First-principles data

the reaction CH2NHC* → CHNHC* + H* on Co/Si-terminated CoSi2(110); RPBE//rev-vdW-DF2 (remark: not checked against measurements); surface reaction energy ΔE, each adsorbate in its own cell 0.20 eV
cyclo[C(CHO)CHCHCHCH]* + * → cyclo[C(CO)CHCHCHCH]* + H* over Rh(100); RPBE//rev-vdW-DF2 (remark: not checked against measurements); surface reaction energy ΔE, each adsorbate in its own cell -0.10 eV
cleavage of H from cyclo[CCCH2CHCHCHCHCH2]*, yielding cyclo[CCCH2CHCHCHCHCH]* and H*, on the (101) facet of Al/Cu-terminated θ-CuAl2; optB88-vdW//rev-vdW-DF2 (remark: not checked against measurements); surface reaction energy ΔE, each adsorbate in its own cell -0.16 eV
CH2CCHCCH2* → CH2CCHCCH* + H* on η2-CuAl(001) (Al/Cu-terminated, axis convention b < c < a); RPBE//rev-vdW-DF2 (remark: not checked against measurements); surface reaction energy ΔE, each adsorbate in its own cell 0.64 eV
decomposition of surface-bound NH2NH to surface-bound NH2N and hydrogen adatom on Ir(100); r²SCAN+rVV10//rev-vdW-DF2 (remark: not checked against measurements); surface reaction energy ΔE, each adsorbate in its own cell -0.12 eV
AlH3* → AlH2* + H* on the Al-terminated NiAl(100) surface; r²SCAN+rVV10//rev-vdW-DF2 (remark: this method puts whole depositions too far uphill); surface reaction energy ΔE, each adsorbate in its own cell 0.04 eV
decomposition of chemisorbed or physisorbed RuO3 to surface-bound RuO2 and O on Al/Ru-terminated RuAl(110); RPBE//rev-vdW-DF2 (remark: this method puts whole depositions too far uphill); surface reaction energy ΔE, each adsorbate in its own cell -0.35 eV
surface reaction MoO(OH)Cl2* + H* → MoOCl2* + H2O* on an Mo/Si-terminated tetragonal MoSi2(110) slab; r²SCAN+rVV10//rev-vdW-DF2 (remark: this method puts whole depositions too far uphill); surface reaction energy ΔE, each adsorbate in its own cell 0.32 eV
CH3OH* → CH3O* + H* on Ru(10-15) precovered with 0.6 cymene nm⁻², 1.69 nm² cell, cymene: p-cymene; rev-vdW-DF2 (remark: not checked against measurements; the search may have missed a lower arrangement of the layer); surface reaction energy ΔE, each adsorbate in its own cell -1.01 eV
β2(2×4) reconstruction of otherwise bare GaAs(001), reaction C(CH3)3* → H* + CH2C(CH3)2(g) (β-hydride elimination; the group's β H atom goes to the Ga atom that bore the alkyl) at a threefold atom at the trench's edge and the dimer atom that it bears (Ga-C(CH3)3 and bare As), 2.55 nm² simulation cell; rev-vdW-DF2//r²SCAN+rVV10 (remark: not checked against measurements); ΔE to the non-interacting products (reaction energy) 1.24 eV; reaction energy to the adsorbed products, before desorption 0.87 eV; energy required to desorb the gaseous product 0.37 eV
OH-terminated α-quartz SiO2(0001) (geminal silanols, 9.7 OH/nm²), etch step (*O)SiF3 + CH3F(g) → *OCH3 + SiF4(g) (CH3F breaking the last Si-O back bond; once the site has reacted with 1 HF), lateral cell size: 1.44 nm²; rev-vdW-DF2//r²SCAN+rVV10 (remark: not checked against measurements; other bonds change too); overall reaction energy (isolated reactants to isolated products) 0.25 eV; ΔE_rxn from isolated reactants to adsorbed products (before desorption) 0.03 eV
reaction NH* → H* + N* on Al-terminated D023-ZrAl3(110); RPBE//rev-vdW-DF2 (remark: not checked against measurements); surface reaction energy ΔE, each adsorbate in its own cell 0.30 eV
reaction Al(CH3CH(CH2)CH3)(EtCp)* → Al(EtCp)* + CH3CH(CH2)CH3* on Al-terminated Ni2Al3(10-11); optB88-vdW//rev-vdW-DF2 (remark: this method puts whole depositions too far uphill; an adsorbate's ring lies on the surface, and has nearly left its metal); surface reaction energy ΔE, each adsorbate in its own cell -0.33 eV